Computed values

Sr2PdAu4Sn3 (space group P-4m2) by r2SCAN meta-GGA → absorption of a small sphere in water (400 to 700 nm) 24 μm²/μm³, absorption of a small sphere in water (700 to 1350 nm) 7.0 μm²/μm³
Sr$_{2}$YPd$_{4}$Ga$_{3}$ (space group P$\bar{4}$m2, no. 115) by r2SCAN meta-GGA → interband ε2 (3 eV) 6.7, interband ε2 (5 eV) 5.3